With r²SCAN+D4, we obtain for Bi₂TeSSe (space group #6) (remark: doubtful: it includes the strain energy of another functional's geometry) a Bi$_{2}$Te$_{2}$Se–Bi$_{2}$S$_{2}$Se mixing energy (P2/m endmembers as reference) of 25.50 meV/atom.